Compound & Symmetry & Case & Theory & Strain energy Es [meV/atom] & Uniaxial stress (tension positive) [GPa] \\
\hline
Au2Na & Fd-3m, cubic & uniaxial strain ∥ [110]: -0.75% & PET-OMAD-S (machine-learned potential) & 0.287 & -0.633 \\